Computed values

| compound | space group | method | remark | mixing energy relative to Ti3Ir and Zr3Ir in the Pm-3n structure [meV per atom] |
|---|---|---|---|---|
| Zr5TiIr2 | P-4m2 | vdW-DF3-opt2 | doubtful: it includes the strain energy of another functional's geometry | 21.91 |